Simulation summary

Compound; Symmetry; Case; experiment; Functional; Remark; Result
Al2GeO9Ti2; R-3c, no. 167; temperature: 300; -; Boltzmann equation in the hybrid HSE06; -; "HSE06 lattice thermal conductivity κ_lat at 300 K, averaged over x, y and z 10.3 W/m-K; lattice thermal conductivity along the least conductive direction at 300 K (BTE, HSE06) 10.14 W/m-K; ratio of largest to smallest principal lattice thermal conductivity at 300 K from the phonon Boltzmann equation at the HSE06 level 1.02; avg. phonon linewidth/frequency (300 K, BTE, HSE06) 1.46 %; HSE06 BTE fraction of phonon thermal conductivity arising from intermode tunneling at 300 K 8.48 %"
Bi2Ti3O9; Cc; -; -; r2SCANh, of the electrons alone, at long wavelengths; -; "RI 2.413; birefringence 0.115"
Pb3Lu2O6; R-3c; -; -; r2SCAN; -; incompressibility 63 GPa
GaGe2Si4As; I-42m; temperature: 300; -; r2SCAN; -; "phonon thermal conductivity κ_ph in the direction where it is highest, from the Boltzmann equation with r2SCAN at 300 K 93.25 W/m-K; directionally averaged lattice thermal conductivity κ_l at 300 K for a monoisotopic composition (Peierls–Boltzmann equation, r2SCAN) 108.71 W/m-K; 4-phonon to total scattering rate ratio for heat-carrying modes (phonon BTE, r2SCAN, 300 K) 11.7 %; mean free path above which phonons carry half of the heat at 300 K (Boltzmann transport, r²SCAN) 570.2 nm; lattice thermal conductivity along the a axis at 300 K from the Boltzmann transport equation with r2SCAN 93.25 W/m-K; κ_ph(300 K) parallel to b from the Peierls–Boltzmann equation at the r²SCAN level 93.25 W/m-K"
B5Sc3Zn; Cmcm, no. 63; -; -; PBEsol; -; magnetic moment per atom 0.00 μ_B/atom
Y(O2)F; P-6m2; (10-13) surface; -; r2SCAN+rVV10; perhaps lowered by a distortion; surface energy 0.05 J/m²
Be3FeMo2Ta6(11-21) surface; P-3m1, no. 164; -; -; r2SCAN; -; surface energy 2.73 J/m²
GeSnY; Cmcm, no. 63; spin-orbit: if heavy; -; the Boltzmann equation for a metal (r2SCAN, scaled by Ziman's formula, with PBEsol's spin-orbit correction); -; ρ_ph(77 K) from Ziman's formula (r2SCAN, with any SOC correction) 3.55 uOhm cm
AsBr2CdGeInSe; P3m1, no. 156; -; -; r2SCANh; -; "calculated E_g (direct) 1.52 eV; ρ_calc 5.02 g cm⁻³; ΔE vs. competing phases 40 meV atom⁻¹"
ZrNb2C3; I4/mmm; -; -; linear response in PBEsol; -; electron-phonon coupling parameter λ_el-ph 0.73
Ag4AsPS6(13-1) surface; Cm, no. 8; -; -; r2SCAN; -; surface energy 0.26 J/m²
cubic Laves phase Cu2Mg; -; -; shear modulus 36 GPa (Voigt average from measured stiffnesses); r2SCAN; -; "shear modulus 33 GPa; tensile modulus 89 GPa"